| Crystal | Symmetry | Theory | Result |
|---|---|---|---|
| orthorhombic La2PdCu3 | Fmmm | r2SCAN meta-GGA | magnetic moment per atom 0.0 μB per atom |
| rhombohedral SnV6O12 | R-3 | r2SCAN, with independent particles | extinction coefficient κ of the film at a wavelength of 248 nm 0.86; film n at 248 nm 2.91 |
| cubic ordered Mg0.75Zn0.25O | Pm-3m | HSE06 hybrid DFT | κ_ph at 300 K along the most thermally conductive direction, from the BTE at the HSE06 level 22.13 W/mK |
| CdGeN2 | Pna21 | r2SCAN+rVV10 | V/N 13 Å³/atom |